First-principles data

[PBEsol] K2NbF4 (I4/mmm): D(E) averaged from about 0.2 eV below to about 0.2 eV above E_F = 0.741 states/eV per atom
[HSE06] cubic La₃YO (Pm3̄m): D(E) averaged from about 0.2 eV below to about 0.2 eV above E_F = 0.734 states/eV per atom, Hill shear modulus = 27.76 GPa, Hill-averaged Young's modulus = 70.87 GPa, elastic tensor component C11 = 75.74 GPa, elastic tensor component C12 = 41.42 GPa, elastic tensor component C44 = 38.32 GPa
[optPBE-vdW] NbCr2C2N (Amm2): D(E) averaged from about 0.2 eV below to about 0.2 eV above E_F = 0.320 states/eV per atom
[PBEsol] rhombohedral CoPt₃Al₄ (R3): D(E) averaged from about 0.2 eV below to about 0.2 eV above E_F = 0.605 states/eV per atom
[r²SCAN] trigonal CoCu₂In₂ (P3m1): D(E) averaged from about 0.2 eV below to about 0.2 eV above E_F = 0.385 states/eV per atom, electron spin polarization in an energy window around E_F = -29.35 %
[LDA+SOC] rhombohedral InSi₂ (R3̄m): D(E) averaged from about 0.2 eV below to about 0.2 eV above E_F = 0.265 states/eV per atom, average electron speed at the Fermi level = 11.98 10⁵ m/s
[HSE06] Mn2PtGe (P4/mmm), -1.2% uniaxial strain along [100]: D(E) averaged from about 0.2 eV below to about 0.2 eV above E_F = 0.314 states/eV per atom, electron spin polarization in an energy window around E_F = -5.78 %, largest atomic spin magnetic moment = 4.334 μB, energy difference ΔE with respect to the unstrained lattice = 0.765 meV per atom, uniaxial stress (tension positive) = -1.272 GPa
[r2SCAN+SOC] Y2HfTi3Ir4 (C222), +1.6% uniaxial strain along [100], other dimensions held: D(E) averaged from about 0.2 eV below to about 0.2 eV above E_F = 0.900 states/eV per atom, energy difference ΔE with respect to the unstrained lattice = 3.267 meV per atom, uniaxial stress (tension positive) = 3.304 GPa
[PBEsol] tetragonal YTi₂Rh₃ (P4/mmm), on the lattice of YHf2Rh3 (remark: doubtful): D(E) averaged from about 0.2 eV below to about 0.2 eV above E_F = 0.869 states/eV per atom
[vdW-DF-C09] AuInSn (P4/nmm): D(E) averaged from about 0.2 eV below to about 0.2 eV above E_F = 0.381 states/eV per atom
[rMS-RPBEl] Hf2AgGa (Fm-3m): D(E) averaged from about 0.2 eV below to about 0.2 eV above E_F = 0.406 states/eV per atom, average electron speed at the Fermi level = 2.502 10⁵ m/s
[MS1] LiCu2BiS4 (I-42m), +1.5% biaxial strain in the (001) plane: D(E) averaged from about 0.2 eV below to about 0.2 eV above E_F = 0.375 states/eV per atom
[HSEsol] tetragonal YScNb₂Ge₂ (P4mm): D(E) averaged from about 0.2 eV below to about 0.2 eV above E_F = 0.875 states/eV per atom
[LDA] trigonal RbNaCdF₆ (P312), +4.5% shear strain between [11-20] and [0001]: D(E) averaged from about 0.2 eV below to about 0.2 eV above E_F = 1.184 states/eV per atom, energy difference ΔE with respect to the unstrained lattice = 1.676 meV per atom, τ = 0.674 GPa
[AM05] trigonal NbMo₃CN₃ (P3m1): D(E) averaged from about 0.2 eV below to about 0.2 eV above E_F = 0.326 states/eV per atom
[AM05] tetragonal La₃Al (I4/mmm): D(E) averaged from about 0.2 eV below to about 0.2 eV above E_F = 1.247 states/eV per atom, average electron speed at the Fermi level = 3.814 10⁵ m/s
[HSE06] orthorhombic WP: D(E) averaged from about 0.2 eV below to about 0.2 eV above E_F = 0.279 states/eV per atom
[PBEsol+SOC] tetragonal HfTi₃P₂ (I4mm): D(E) averaged from about 0.2 eV below to about 0.2 eV above E_F = 0.562 states/eV per atom
[r2SCAN-L] orthorhombic BaAgInGa₂ (Imm2): D(E) averaged from about 0.2 eV below to about 0.2 eV above E_F = 0.389 states/eV per atom
[r2SCAN+SOC] tetragonal LaRh₂SiAs (I4mm): D(E) averaged from about 0.2 eV below to about 0.2 eV above E_F = 0.535 states/eV per atom
[PBEsol] orthorhombic TaTiW₆ (Cmmm): D(E) averaged from about 0.2 eV below to about 0.2 eV above E_F = 0.547 states/eV per atom, Hill shear modulus = 108.9 GPa, Hill-averaged Young's modulus = 289.3 GPa, VRH Poisson's ratio = 0.328, longitudinal sound velocity v_l (polycrystalline) = 4.929 km s⁻¹, transverse elastic wave velocity in the polycrystal = 2.494 km s⁻¹
[LDA] D019 WCo₃ (P6₃/mmc): D(E) averaged from about 0.2 eV below to about 0.2 eV above E_F = 0.916 states/eV per atom, electron spin polarization in an energy window around E_F = -0.99 %, largest atomic spin magnetic moment = 0.231 μB
[PBEsol] tetragonal Zr₂RuIn (P4/mmm): D(E) averaged from about 0.2 eV below to about 0.2 eV above E_F = 0.841 states/eV per atom, average electron speed at the Fermi level = 2.829 10⁵ m/s
[LDA+U+SOC] CeSH (P63/mmc): D(E) averaged from about 0.2 eV below to about 0.2 eV above E_F = 2.239 states/eV per atom, largest atomic spin magnetic moment = 0.764 μB, magnitude of the largest atomic orbital magnetic moment = 0.710 μB